First-principles data

DFT (PBEsol) run on MnFe2B (Pnma) finished: largest atomic moment = 1.61 μB, magnetisation = 1.16 T, size of the spin polarisation at Fermi level = 60 %, lead of parallel spins over the best other order = 9 meV per magnetic atom